Computed values

According to PBEsol ΔSCF on r²SCAN geometries, Tc on Si's site in 4H-SiC (space group P63mc) (4H polytype, charge -1, on the Si site with 4 C at 1.89 to 1.90 Å, atom: C with 3 Si at 1.83 Å and 1 Tc at 2.03 Å, 2.0 Å from the defect) (remark: such values missed their lab check) has a core-level C 1s binding-energy shift (relative to the same site in the perfect crystal) of -0.86 eV and a core-level C 1s binding-energy shift (relative to the mean over C's sites in the perfect crystal) of -0.89 eV.
At the r2SCAN level, Cd on Sc's site in ScAl7N8 (space group Cm) (an ordered alloy) (remark: the spin is unsure; this charge state isn't settled) shows a local moment on the Cd atom (charge +1, in its PAW sphere) of 0.12 μB.
According to HSE06, the nitrogen-tantalum pair (N_{O}–Ta_{Zr}) in baddeleyite (zirconium dioxide) (charge +1, spin 1/2, on the O site with 3 Zr at a mean 2.09 Å, about C1 symmetry, nucleus: Zr with 6 O at 2.06 to 2.25 Å and 1 N at 2.18 Å, 2.18 Å from the atom with the most spin) (remark: hardly checked against measurements for such a metal; this charge is never the stable one; the isotropic part is numerically unsure by about 3 MHz; the isotropic part lacks core polarization) has a principal ⁹¹Zr hyperfine value (smallest in size) of 9.55 MHz, a principal ⁹¹Zr hyperfine value (middle in size) of 13.3 MHz and a principal ⁹¹Zr hyperfine value (largest in size) of 14.0 MHz.
According to PBE0-D3(BJ)//ωB97X-D3(BJ), the oxidative addition RuCl₂(CO)₂(g) + CH₄(g) → RuH(CH₃)Cl₂(CO)₂(g) (remark: the same calculation in ωB97M-V missed its lab check on activation energies; a lower saddle may exist) has a transition-state enthalpy at 298 K (relative to the separated reactants, singlet path, step 2 of 2) of 124.4 kJ/mol.
According to r²SCAN+rVV10 on rescaled r²SCAN geometries, I bound to the Co vacancy in cobalt monosilicide (space group P2₁3) (I next to 6 Co and 7 Si, one Si atom moved from its own site to a site of Co, including the vacancy's formation, I taken from HI with release of H2, removed Co referred to the pure element) (remark: not checked against measurements) has a solution energy (without zero-point energy) of 9.84 eV and a solution energy (with zero-point energy from r2SCAN) of 9.87 eV.
At the r2SCAN level, the B-O interstitial pair in ruthenium (space group P6₃/mmc) (96-site supercell, 4.14 Å apart, sharing no host neighbours, B beside 6 Ru, O beside 4 Ru) (remark: not checked against measurements; may not be converged with the cell's size) shows a binding energy (positive if they attract) of 0.048 eV.
At the HSE06 ΔSCF on r²SCAN+rVV10 geometries level, a surface O atom (bonded to H and 2 Al, and to Al of the adsorbate; donating an H bond to O; 0.2 Å above the adsorbate-free surface's top heavy atom) beside the adsorbed product of the step O-H* + AlMe3 → O-AlMe2* + CH4 on hydroxyl-terminated α-Al₂O₃(0001) at a bridging OH coverage of 15.3 nm⁻² (coverage 0.73 per nm²) (remark: its lab check passed, but had no case like this; the product may have lower forms) shows a core-level O 1s binding energy (from the vacuum level of the adsorbate-free surface, calibrated to one measured line) of 536.64 eV and a core-level O 1s binding-energy shift (relative to the substrate's own line) of 2.49 eV.
According to r²SCAN ΔSCF on r²SCAN+rVV10 geometries, a C atom (in a molecule with no bond to the surface; bonded to H and 2 C; one of 5 alike) of intact adsorbed aniline on α-cristobalite SiO2(101) with 2.4 OSiMe3 and 2.4 OH per nm² (coverage 0.61 per nm²) (remark: not checked against measurements; one of several forms of this termination) has a core-level C 1s binding-energy shift (relative to C bonded to H and 2 C in gaseous aniline, a mean over 5 such atoms) of -0.81 eV, an initial-state part of the C 1s shift (relative to C bonded to H and 2 C in gaseous aniline, a mean over 5 such atoms) of 0.03 eV and a final-state (screening) part of the C 1s shift (relative to C bonded to H and 2 C in gaseous aniline, a mean over 5 such atoms) of -0.84 eV.
According to HSE06, Si on Mo's site in a stack of monoclinic HfO2(010) between Mo(110) electrodes (in the electrode's outer plane at interface 1, at a site bonded to 10 Mo + 1 O, 9.4×10¹³ per cm²) (remark: one site in one model; only its sign was checked against measurements) has a shift of the electron barrier (positive if the effective work function rises) of 0.03 eV.
According to rev-vdW-DF2//r²SCAN+rVV10, the ligand transfer F* + Zn(CH3)2 → CH3* + ZnF(CH3), which hands CH3 to a top In atom (originally bonded to 6 F) on (011̄2) InF₃ surface (1.17 nm² cell) (remark: not checked against measurements; the product has a lower form) has a reaction energy (from the separated reactants to the separated products) of 0.59 eV and a desorption energy of the gaseous product of 1.79 eV.
According to BEEF-vdW on rev-vdW-DF2 geometries, an ordered monolayer of the carboxylic acid C5H10O2 (R-COOH → RCOO* + ½ H2, R = butyl) on bare θ-TaN(0001), ending in Ta (4.48 molecules per nm², 1 per cell) (remark: not checked against measurements) has a work function of the uncoated surface of 5.26 eV.
At the optB88-vdW//rev-vdW-DF2 level, MoOF₄* on CH₃-precovered Mo(110), 7.1 CH₃ nm⁻² (1.12 nm² cell) (remark: the same calculation in rev-vdW-DF2 missed its lab check on clean surfaces; the layer rearranges into a higher form than its reference, and a lower one may exist; it may split as it lands) shows a change in adsorption energy from the clean surface (positive if weaker) of 1.81 eV.
According to PBEsol ΔSCF on r²SCAN+rVV10 geometries, a Zr atom (bonded to 4 Cl, and to 2 N of the surface) of intact adsorbed ZrCl4 on NH₂-, OH- and NH-terminated amorphous Si₂N₂O (1.7, 3.4 and 3.4 per nm², respectively) (coverage 0.85 per nm²) (remark: its lab check passed, but had no case like this; one small patch, and a learned potential made the glass; the surface is metastable, as it has a lower form; its calibration, in a metal, may not carry over; less sure for a transition metal in a compound) has a core-level Zr 3d5/2 binding energy (from the vacuum level of the adsorbate-free surface, calibrated to one measured line) of 186.96 eV.
According to optB88-vdW//rev-vdW-DF2, Si₂H₆ on Si-terminated TaSi₂(101̄2) with a preadsorbed CH₃O density of 7.9 × 10¹⁴ cm⁻² (1.53 nm² cell) (remark: the same calculation in rev-vdW-DF2 missed its lab check on clean surfaces; the surface itself rearranges; the layer rearranges into a lower form than its reference; an adsorbed state may be short-lived; it may split as it lands; the layer has a lower arrangement that the search missed; the search may have missed a lower arrangement of the layer; may include a further rebuilding of the surface) has an adsorption energy (negative if bound) of -0.42 eV.
According to r²SCAN+rVV10, perovskite SrZrO₃:In,F (1 In_Zr + 1 F_O per 8 f.u.) (lowest arrangement found, stress-free, space group P1, pseudocubic axes a ≤ b ≤ c) (remark: not checked against measurements) has a lattice constant a of 4.102 Å, a lattice constant b of 4.102 Å, a lattice constant c of 4.113 Å, a volume per formula unit of 69.20 Å³, a mean bond angle at the anions that join octahedra of 154.9 degrees and a largest deviation of a cell angle from 90° of 0.5 degrees.
At the HSE06 on r²SCAN geometries level, a Zn atom (bonded to 4 O at 1.93 to 2.00 Å) in amorphous oxide of In and Zn in the atomic ratio 1:3 (defect-free, quenched sample 7) (remark: such values missed their lab check; a learned potential made the glass) shows a quadrupole coupling C_Q of ⁶⁷Zn of 17.7 MHz.